Density: calculated and measured

3R-CuAlO2. Calculations give 5.14 g/cm³ with DFT (r2SCAN), 5.17 g/cm³ with r2SCANh, 4.957 g/cm³ with DFT-PBE, 5.124 g/cm³ with DFT-PBEsol, 5.23 g/cm³ with HSEsol, 5.11 g/cm³ with hybrid DFT (HSE06), 5.12 g/cm³ with r2SCAN+U and 5.268 g/cm³ with DFT (LDA). Measurements give 5.104 g/cm³ (rhombohedral, X-ray).

NaH (Fm-3m). Calculations give 1.43 g/cm³ with rev-vdW-DF2, 1.449 g/cm³ with DFT-PBEsol, 1.411 g/cm³ with DFT-PBE, 1.46 g/cm³ with r2SCAN+rVV10, 1.45 g/cm³ with r2SCANh and 1.45 g/cm³ with DFT (r2SCAN). Measurements give 1.38 g/cm³ (rock salt, direct determination) and 1.36 g/cm³ (rock salt, X-ray density).

NaAl5Ti2O12 (Pbam). Calculations give 3.64 g/cm³ with DFT (r2SCAN), 3.66 g/cm³ with hybrid DFT (HSE06) and 3.67 g/cm³ with r2SCANh. Experiment gives 3.6 g/cm³ (single crystal, X-ray density, Weissenberg X-ray diffraction).

TaBO4 (I41/amd). Calculations give 8.06 g/cm³ with r2SCANh, 8.004 g/cm³ with DFT-PBEsol, 7.91 g/cm³ with rev-vdW-DF2, 8.04 g/cm³ with hybrid DFT (HSE06), 8.04 g/cm³ with PBE0, 7.795 g/cm³ with DFT-PBE, 8.05 g/cm³ with r2SCAN+rVV10 and 8 g/cm³ with DFT (r2SCAN). Experiment gives 7.86 g/cm³ (behierite).